- bare TiN(100), reaction MoCl5 → MoCl4* + Cl* at a full inhibitor layer of 1,2-ethanedithiol (bound by ethanedithiol → C2H5S2* + ½ H2; 3.4 per nm²), 1.78 nm² cell, gas at 10 Pa: transition-state theory on rev-vdW-DF2//r²SCAN+rVV10 (remark: not checked against measurements; from a constrained structure, not a true saddle; its electronic state is in doubt; other bonds change too; the adsorbed precursor is ionized, so this holds only at about one per cell; the inhibitors move aside, over an unknown barrier; the rate leaves out the wait in a deeper state, so may be far too fast; the reference layer relaxed to a lower form; the top may be a constrained point on the way into the layer; with estimated vibrations) Ea(from adsorbed state, 400 °C) in the Arrhenius rate law 0.40 eV, log10 k_fwd (k_fwd in s⁻¹, adsorbed reactant) at 400 °C 8.2
- Si(110), with one H on each top Si atom, reaction Ru(dmbd)(CO)3 → Ru(dmbd)(CO)2* + CO (Ru(dmbd)(CO)3 = tricarbonyl(2,3-dimethylbutadiene)ruthenium), 1.25 nm² cell, gas at 10 Pa: transition-state theory on ωB97M-V//r²SCAN+rVV10 (remark: r2SCAN+rVV10 missed its lab check on sticking probabilities) Ea(from adsorbed state, 250 °C) in the Arrhenius rate law 1.48 eV, log10 k_fwd (k_fwd in s⁻¹, adsorbed reactant) at 250 °C -0.9, log10 of the reverse rate constant in s⁻¹ at 250 °C 6.2, log10 of the reactive sticking coefficient at 250 °C -14.4
- unpassivated a-HfO2 slab without adsorbates, reaction Hf(OtBu)4 → Hf(OtBu)3* + OtBu* (Hf(OtBu)4 = tetrakis(tert-butoxo)hafnium), 1.19 nm² supercell, gas pressure 10 Pa: transition-state theory on ωB97M-V//r²SCAN+rVV10 (remark: r2SCAN+rVV10 missed its lab check on sticking probabilities; crowded by its periodic images; one patch of a glass that a learned potential made) Ea(from adsorbed state, 250 °C) in the Arrhenius rate law 0.50 eV, log10 k_fwd (k_fwd in s⁻¹, adsorbed reactant) at 250 °C 7.7, log10 of the reverse rate constant in s⁻¹ at 250 °C 7.2, log10 of the forward rate per site in s⁻¹ at 250 °C, ignoring the reverse reaction 4.0
- hydroxylated m-ZrO2(-111) with 4.5 × 10¹⁴ bridging OH/cm², reaction O-H* + MoO2Cl2 → O-MoO2Cl* + HCl at a full inhibitor layer of butanethiol (bound by BuSH + OH* → C4H9S* + H2O; 3.0 per nm²), 1.33 nm² supercell, gas pressure 10 Pa: transition-state theory on ωB97M-V//r²SCAN+rVV10 (remark: not checked against measurements; from a constrained structure, not a true saddle; the products lie above the transition state; with estimated vibrations) Ea(from adsorbed state, 400 °C) in the Arrhenius rate law 1.37 eV, log10 k_fwd (k_fwd in s⁻¹, adsorbed reactant) at 400 °C 2.9, log10 of the reactive sticking coefficient at 400 °C -0.3
- bare Cu(111), reaction SiH3(NSi2H6) → SiH2(NSi2H6)* + H* at a full inhibitor layer of butanethiol (bound by BuSH → C4H9S* + ½ H2; 6.1 per nm²), 1.48 nm² cell, gas at 10 Pa: transition-state theory on rev-vdW-DF2//r²SCAN+rVV10 (remark: not checked against measurements; a surface atom is drawn up, over an unknown barrier; from a constrained structure, not a true saddle; with estimated vibrations) Ea(from adsorbed state, 250 °C) in the Arrhenius rate law 2.91 eV, log10 k_fwd (k_fwd in s⁻¹, adsorbed reactant) at 250 °C -18.1, log10 of the reactive sticking coefficient at 250 °C -32.2
- bare Mo(110), reaction [C6H12BO2]* + MoCl5 → Cl* + [C6H12BO2]MoCl4* at a full inhibitor layer of pinacolborane (bound by HBpin → BC6H12O2* + ½ H2; 2.6 per nm²), 1.54 nm² cell, gas at 10 Pa: transition-state theory on rev-vdW-DF2//r²SCAN+rVV10 (remark: not checked against measurements; each molecule is taken to wait as the bound ion; from a constrained structure, not a true saddle; the adsorbed precursor is ionized, so this holds only at about one per cell; the top is only an upper limit; the top may be a constrained point on the way into the layer; with estimated vibrations) Ea(from adsorbed state, 400 °C) in the Arrhenius rate law 1.43 eV, log10 k_fwd (k_fwd in s⁻¹, adsorbed reactant) at 400 °C 1.7
- amorphous MoO3 with 4.1 OH per nm² (a model of molybdenum's native oxide), carrying the product of Ru(PhEt)(Et-chd) → Ru(PhEt)* + Et-chd, reaction Ru(PhEt)* + H2 → Ru(H2)* + PhEt, 1.46 nm² supercell, gas pressure 10 Pa: transition-state theory on optB88-vdW//r²SCAN+rVV10 (remark: not checked against measurements; a lower path may exist; a structure isn't fully relaxed; from a constrained structure, not a true saddle; includes a rearrangement of the surface; its electronic state is in doubt; one patch of a glass that a learned potential made; the precursor's own reaction is doubtful; with estimated vibrations) Ea(from adsorbed state, 250 °C) in the Arrhenius rate law 0.68 eV, log10 k_fwd (k_fwd in s⁻¹, adsorbed reactant) at 250 °C 8.0
- a-SiO2 with an OH site density of 4.1 sites/nm², reaction O-H* + Y(MeCp)3 → O-Y(MeCp)2* + MeCpH (Y(MeCp)3 = tris(methylcyclopentadienyl)yttrium) at a full inhibitor layer of (dimethylamino)trimethylsilane (bound by SiMe3(NMe2) + H* → SiC3H9* + C2H7N; 2.8 per nm²), less one molecule per cell,, 1.45 nm² supercell, gas pressure 10 Pa: transition-state theory on HSE06-D3(BJ)//r²SCAN+rVV10 (remark: not checked against measurements; one patch of a glass that a learned potential made; the slab has a lower form; with estimated vibrations) Ea(from adsorbed state, 250 °C) in the Arrhenius rate law 0.96 eV, log10 k_fwd (k_fwd in s⁻¹, adsorbed reactant) at 250 °C 1.8, log10 of the reverse rate constant in s⁻¹ at 250 °C 5.3, log10 of the reactive sticking coefficient at 250 °C -7.6
- Ru(0001) with a (2×2) overlayer of 0.25 ML O in hcp hollow sites, reaction HfCl4 → HfCl3* + Cl* at a full inhibitor layer of (dimethylamino)trimethylsilane (bound by SiMe3(NMe2) → SiC3H9* + C2H6N*; 1.1 per nm²), 1.76 nm² supercell, gas pressure 10 Pa: transition-state theory on r²SCAN+rVV10 (remark: not checked against measurements; with estimated vibrations) Ea(from adsorbed state, 250 °C) in the Arrhenius rate law 0.32 eV, log10(A / s⁻¹) for the reaction from the adsorbed state at 250 °C 13.1, log10 k_fwd (k_fwd in s⁻¹, adsorbed reactant) at 250 °C 10.1, log10 of the reverse rate constant in s⁻¹ at 250 °C 12.4, log10 of the forward rate per site in s⁻¹ at 250 °C, ignoring the reverse reaction 4.1
- bare c-TaN(100) (distorted), reaction MoCl5 → MoCl4* + Cl* at a full inhibitor layer of (dimethylamino)trimethylsilane (bound by SiMe3(NMe2) → SiC5H14N* + ½ H2; 1.9 per nm²), less one molecule per cell,, 1.54 nm² supercell, gas pressure 10 Pa: transition-state theory on optB88-vdW//r²SCAN+rVV10 (remark: not checked against measurements; its electronic state is in doubt; the ideal slab's distortion is peculiar to this cell; with estimated vibrations) Ea(from adsorbed state, 400 °C) in the Arrhenius rate law 0.74 eV, log10 k_fwd (k_fwd in s⁻¹, adsorbed reactant) at 400 °C 7.6, log10 of the reverse rate constant in s⁻¹ at 400 °C 6.6, log10 of the forward rate per site in s⁻¹ at 400 °C, ignoring the reverse reaction 4.1
- wurtzite CoO(0001) with 5.7 bridging OH per nm² (a model of cobalt's native oxide), carrying the product of MoOF4 → MoOF3* + F*, reaction MoOF3* + H2 → MoHOF2* + HF, 1.40 nm² supercell, gas pressure 10 Pa: transition-state theory on optB88-vdW//r²SCAN+rVV10 (remark: not checked against measurements; a lower path may exist; a spin crossing wasn't calculated; the precursor's own reaction is doubtful; the products lie above the transition state; the saddle covers only part of the step; this method nearly closes the oxide's gap) Ea(from adsorbed state, 250 °C) in the Arrhenius rate law 1.05 eV, log10 k_fwd (k_fwd in s⁻¹, adsorbed reactant) at 250 °C 1.7, log10 of the reactive sticking coefficient at 250 °C -15.3
- Si0.5Ge0.5(100) terminated with OH on the Si atom and H on the Ge atom of every dimer, on alternate sides of the row, reaction O-[C3H9Si]* + MoCl5 → O-MoCl4* + [C3H9Si]Cl at a full inhibitor layer of (dimethylamino)trimethylsilane (bound by SiMe3(NMe2) + H* → SiC3H9* + C2H7N; 3.3 per nm²), 1.22 nm² supercell, gas pressure 10 Pa: transition-state theory on rev-vdW-DF2//r²SCAN+rVV10 (remark: not checked against measurements; a higher saddle may lie on the way; an electron may have moved between the precursor and the surface; from a constrained structure, not a true saddle; one random arrangement of the alloy; with estimated vibrations) Ea(from adsorbed state, 400 °C) in the Arrhenius rate law 3.81 eV, log10 k_fwd (k_fwd in s⁻¹, adsorbed reactant) at 400 °C -15.7, log10 of the reactive sticking coefficient at 400 °C -28.2
- bare Ge(100) in the p(2×2) buckled-dimer reconstruction, reaction PH2(tBu) → PH(tBu)* + H* (PH2(tBu) = (tert-butyl)phosphine), 1.28 nm² supercell, gas pressure 10 Pa: transition-state theory on optB88-vdW//r²SCAN+rVV10 (remark: r2SCAN+rVV10 missed its lab check on sticking probabilities; a lower path may exist) Ea(from adsorbed state, 250 °C) in the Arrhenius rate law 0.86 eV, log10 k_fwd (k_fwd in s⁻¹, adsorbed reactant) at 250 °C 4.4, log10 of the reverse rate constant in s⁻¹ at 250 °C 3.2, log10 of the forward rate per site in s⁻¹ at 250 °C, ignoring the reverse reaction 3.4
- clean C54-TiSi2(001) surface, reaction C4H7O* + H2O → butanal + OH* at a full inhibitor layer of butanal (bound by butanal → C4H7O* + H*; 3.8 per nm²), 1.57 nm² supercell, gas pressure 10 Pa: transition-state theory on r²SCAN+rVV10 (remark: this method missed its lab check on layers' densities and losses; the saddle covers only part of the step; the slab has a lower form) Ea(from adsorbed state, 250 °C) in the Arrhenius rate law 0.04 eV, log10(A / s⁻¹) for the reaction from the adsorbed state at 250 °C 10.9, log10 k_fwd (k_fwd in s⁻¹, adsorbed reactant) at 250 °C 10.6, log10 of the reverse rate constant in s⁻¹ at 250 °C 6.2, log10 of the reactive sticking coefficient at 250 °C -0.8
- W (110), bare, reaction C2F3O* + H2O → C2HF3O + OH* at a full inhibitor layer of CF3COOH (bound by CF3COOH → C2OF3* + O* + ½ H2; 3.4 per nm²), 1.48 nm² supercell, gas pressure 10 Pa: transition-state theory on optB88-vdW//r²SCAN+rVV10 (remark: r2SCAN+rVV10 missed its lab check on layers' densities and losses) Ea(from adsorbed state, 250 °C) in the Arrhenius rate law 0.73 eV, log10 k_fwd (k_fwd in s⁻¹, adsorbed reactant) at 250 °C 4.4, log10 of the reverse rate constant in s⁻¹ at 250 °C 8.3, Ea for desorption of the gaseous product (Arrhenius, 250 °C) 1.14 eV, log10 k in s⁻¹ for the product desorption step at 250 °C 8.9, log10 of the reactive sticking coefficient at 250 °C -4.9
- a-InGaZnO4 with an OH site density of 6.9 sites/nm², reaction O-H* + MoOCl4 → O-MoOCl3* + HCl, 1.16 nm² supercell, gas pressure 10 Pa: transition-state theory on ωB97M-V//r²SCAN+rVV10 (remark: r2SCAN+rVV10 missed its lab check on sticking probabilities; a higher saddle may lie on the way; an unconfirmed saddle; from a constrained structure, not a true saddle; includes a rearrangement of the surface; one patch of a glass that a learned potential made; the adsorbed molecule has a nearly broken bond; the slab has a lower form; with estimated vibrations) Ea(from adsorbed state, 250 °C) in the Arrhenius rate law 1.79 eV, log10 k_fwd (k_fwd in s⁻¹, adsorbed reactant) at 250 °C -3.7
- a-Ta2O5 with an OH site density of 4.7 sites/nm², reaction [C4H9S]* + MoCl5 → Cl* + [C4H9S]MoCl4 at a full inhibitor layer of butanethiol (bound by BuSH + OH* → C4H9S* + H2O; 3.1 per nm²), less one molecule per cell,, 1.27 nm² supercell, gas pressure 10 Pa: transition-state theory on rev-vdW-DF2//r²SCAN+rVV10 (remark: not checked against measurements; one patch of a glass that a learned potential made; the slab has a lower form; with estimated vibrations) Ea(from adsorbed state, 400 °C) in the Arrhenius rate law 0.18 eV, log10 k_fwd (k_fwd in s⁻¹, adsorbed reactant) at 400 °C 11.9, log10 of the reverse rate constant in s⁻¹ at 400 °C 12.3
- bare Co(0001), reaction HfCl4 → HfCl3* + Cl* at a full inhibitor layer of butylphosphonic acid (bound by BuPO3H2 → PC4H10O3* + ½ H2; 5.4 per nm²), less one molecule per cell,, 1.47 nm² cell, gas at 10 Pa: transition-state theory on rev-vdW-DF2//r²SCAN+rVV10 (remark: not checked against measurements; from a constrained structure, not a true saddle; the inhibitors move aside, over an unknown barrier; the top may be a constrained point on the way into the layer; with estimated vibrations) Ea(from adsorbed state, 250 °C) in the Arrhenius rate law 0.46 eV, log10 k_fwd (k_fwd in s⁻¹, adsorbed reactant) at 250 °C 8.0, log10 of the reverse rate constant in s⁻¹ at 250 °C 6.9, log10 of the forward rate per site in s⁻¹ at 250 °C, ignoring the reverse reaction -0.7